DFT results

crystal  space group  case  method  remark  result
Al6 Co1 Ga2  P6̄2m, no. 189  (101̄0) slab, thickness t = 17.8 Å  HSE06 hybrid DFT  -  work function φ 4.28 eV
MgCdZn2Te4  I-4  neutral Cd vacancy, 40-atom cell, from the pure elements  r²SCAN+rVV10  doubtful  E_form 2.92 eV
La3Pd  -  (100) film, about 7 Å thick, with Y for the outermost La  r2SCAN meta-GGA  -  electronic density of states near the Fermi level (within about 0.2 eV) 1.152 states/eV per atom
Mg3 Pd1  -  (112̄0) slab, around 12 angstroms thick, outermost magnesium swapped out for gold  HSE06 hybrid DFT  -  work function φ 4.47 eV
Pd1 Sr2  Pnma, no. 62  (001) slab, thickness t = 14.5 Å  r2SCAN meta-GGA  -  work function φ 2.54 eV
Ba4AgZn  P4/mmm  -  r²SCAN+SOC  -  electronic density of states near the Fermi level (within about 0.4 eV) 0.984 states/eV per atom
Cu1 Pd2 Zr1  Pmmn, no. 59  (001) slab, thickness t = 9.7 Å  r2SCAN meta-GGA  -  theoretical band gap Eg 0.00 eV
Al1 Ca1 Pt1  P4/nmm, no. 129  Na atom occupying a Ca lattice site (NaCa), 1 out of 8  DFT (PBEsol)  -  electronic density of states near the Fermi level (within about 0.4 eV) 0.481 states/eV per atom
TiPtSO3  Cm  -  r2SCAN meta-GGA  doubtful: the cell and its end members may not have kept one structure  TiPtO₄–TiPtS₄ mixing energy (I41md endmembers as reference) 135.2 meV atom⁻¹
Co1 Ni2 Pt1 Si5  P3m1, no. 156  -  HSE06 hybrid DFT  -  electronic density of states near the Fermi level (within about 0.2 eV) 0.279 states/eV per atom
Au1 Ca1 In1  Pnma, no. 62  (100) slab, thickness t = 7.3 Å  r²SCAN+D4  -  work function φ 2.79 eV
KICl2  R-3m  Br substituting for I, 1 in 7  r2SCAN meta-GGA  -  ΔE_sub 0.29 eV
Al1 Na1 Se2  C2/c, no. 15  I atom occupying a Se lattice site (ISe), 1 out of 16  TPSSh  -  theoretical widest gap in the density of states around EF 2.280 eV; theoretical highest occupied to lowest unoccupied eigenvalue gap 0.711 eV; net spin magnetic moment per cell 1 μ_B; maximum site-projected spin moment 0.236 μ_B
Fe1 Ge1 Mn2  -  (110) slab, around 8 angstroms thick, outermost manganese swapped out for rhenium  PBEsol+DMFT  -  long-time d-shell moment in the paramagnet (maximum over sites) 2.547 μ_B; max. d-shell μ_inst 2.933 μ_B
N3 O1 Ti8  C2/m, no. 12  neutral Ti interstitial (Tiᵢ), 36 atoms per supercell  DFT (PBEsol)  -  electronic density of states near the Fermi level (within about 0.4 eV) 0.698 states/eV per atom
YZr4Ru5  P4/mmm  Sc substituting for Y, 1 in 4  rev-vdW-DF2  -  electronic density of states near the Fermi level (within about 0.4 eV) 0.335 states/eV per atom
Bi2 Pb2 Po2 S3  P3̄m1, no. 164  neutral He interstitial (Heᵢ), relative to the pure elements, supercell of 36 atoms  HSE06 hybrid DFT  doubtful: it includes the strain energy of another functional's geometry  E_form 0.41 eV
Br6 Na3 V1  C2, no. 5  (100) slab, thickness t = 10.1 Å  HSE06 hybrid DFT  doubtful: this k-mesh is coarse for a metal  conduction band minimum below the vacuum level 5.33 eV
CuCo2As2O8  P-1  Ge substituting for As, 1 in 8  r²SCAN+rVV10  -  net spin magnetic moment per cell 29 μ_B; maximum site-projected spin moment 2.757 μ_B
CoC₄N₂H₈O₄  C2/m, no. 12  2D form, 1L  HISS  -  maximum site-projected spin moment 2.720 μ_B
Ru6GeSi5  Pmmm  Ag substituting for Ru (14-fold site), 1 in 12  MS-B86bl  -  electronic density of states near the Fermi level (within about 0.4 eV) 0.312 states/eV per atom
Mo1 S1 Te1  P6₃mc, no. 186  P atom occupying a S lattice site (PS), 1 out of 8  MACE-MPA-0+D3(BJ) (machine-learned potential)  -  ΔE_sub 1.43 eV
Au1 Sb4 Sn5  I4/mmm, no. 139  -  r2SCAN meta-GGA  -  electronic density of states near the Fermi level (within about 0.4 eV) 0.471 states/eV per atom
CaRuO4  I41/amd  Ir substituting for Ru, 1 in 8  r²SCAN+rVV10  -  ΔE_sub 2.07 eV
Pt4NiAg  P4/mmm  (110) surface, 5.8 Å film  r2SCAN meta-GGA  -  electronic density of states near the Fermi level (within about 0.2 eV) 1.163 states/eV per atom; spin polarization near the Fermi level -26.55 %; maximum site-projected spin moment 1.059 μ_B
Co3NiSi8  P4/mmm  Mn substituting for Co (site 1 of 2), 1 in 12  r²SCAN+rVV10  -  ΔE_sub 1.66 eV
Se1 Sn1 Te1  Pnma, no. 62  (010) slab, thickness t = 6.0 Å  WC  doubtful: it includes the strain energy of another functional's geometry  surface formation energy 0.40 J/m2
Al3 Hf1 Pd4  R3̄m, no. 166  -  HSE06 hybrid DFT  -  electronic density of states near the Fermi level (within about 0.2 eV) 0.367 states/eV per atom
B4 Co3 Fe4 Ni1  Amm2, no. 38  Ru atom occupying a Fe lattice site (RuFe) (site 2 of 3), 1 out of 12  DFT-LDA  -  electronic density of states near the Fermi level (within about 0.4 eV) 1.054 states/eV per atom; spin polarization near the Fermi level -21.73 %; net spin magnetic moment per cell 22.36 μ_B; maximum site-projected spin moment 1.485 μ_B
Hf3 N1 Zr1  Pm3̄m, no. 221  neutral antisite Zr on the Hf sublattice (ZrHf), relative to the pure elements, supercell of 35 atoms  SevenNet-0 (machine-learned potential)  -  E_form 0.07 eV
In4Ga4Se7Te  Pm  Pb substituting for In (site 1 of 4), 1 in 8  DFT-LDA  -  theoretical highest occupied to lowest unoccupied eigenvalue gap 0.000 eV
Sn2BiSbTe5  Cm  (010) surface, 12.4 Å film  DFT (PBEsol)  -  ionization potential (IP) 4.42 eV